DFT results

MgAlAsSe (P3m1) by HSE06 -> computed band-gap energy 2.07 eV
CsTlCl4 (I41/a) by HSE06 -> computed band-gap energy 3.97 eV
K2FeIO6 (R3) by r²SCAN -> computed band-gap energy 1.51 eV
TiAs2SeS4 (C2) by HSE06 -> computed band-gap energy 0.71 eV
FeCoIr2 (P2/m) by r²SCAN -> computed band-gap energy 0.00 eV
Tl2YCuTe3 (P63/mmc) by HSE06 -> computed band-gap energy 0.79 eV
BiF5 (I4/m) by GW (G0W0 from HSE06) -> computed band-gap energy 6.41 eV
Tl2BrCl (Pmn21) by an optimally tuned hybrid with spin-orbit coupling -> computed band-gap energy 3.45 eV